First-principles data

Q: What does r2SCAN give for GaP:Cd (F-43m, N_Cd = 3.9×10²⁰ cm⁻³, 1.56% of Ga sites) (periodic array of neutral dopants, at the undoped r2SCAN lattice, no spin-orbit coupling) (remark: not checked against measurements)?
A: The number of free holes per dopant is 1.